A Ga atom (with a share of the trapped electrons; neighbours O at 1.93, 1.94 and 2.05 Å; nearest metal Zn at 2.70 Å; 1.95 Å from the defect) at an O vacancy holding one H (charge -1; as H on metal; the missing O was bonded to 1 In, 2 Ga and 1 Zn; nearest metals Ga at 2.0 Å, Zn at 2.0 Å, Ga at 2.2 Å, In at 2.4 Å and Zn at 3.3 Å) in amorphous InGaZnO₄ was studied in r2SCAN (remark: a learned potential made the glass; it may ionize in a larger cell; metals trap two of the electrons, and in HSE06 such forms are almost never as stable as charge +1), where its number of s electrons gained within the atom's sphere on introducing the defect equals 0.19. Within r2SCAN, an In atom (with a share of the trapped electrons; neighbours O at 2.05, 2.12 and 2.13 Å; nearest metal In at 2.84 Å; 2.87 Å from the defect) at interstitial H (charge -1; as a hydroxyl; nearest metals In at 2.6 Å, In at 2.7 Å, In at 2.8 Å, In at 2.9 Å and In at 3.1 Å) in amorphous indium-gallium oxide (3:1 In:Ga) (remark: a learned potential made the glass; it may ionize in a larger cell; metals trap two of the electrons, and in HSE06 such forms are almost never as stable as charge +1) is found to have a number of s electrons gained within the atom's sphere on introducing the defect of 0.14.